Calculated properties

| Compound | System | Functional | Remark | Monolayer thickness d between the uppermost atoms of the uncoated substrate and of the molecules, neglecting H [angstrom] |
|---|---|---|---|---|
| adsorbate-free anatase TiO₂(101) | ordered monolayer of the carboxylic acid C7HF5O2 (R-COOH → RCOO* + H*, R = pentafluorophenyl, H* on a surface anion), Γ = 3.45 molecules nm⁻², 2/cell | rev-vdW-DF2 | this kind of calculation missed its lab check | 6.5 |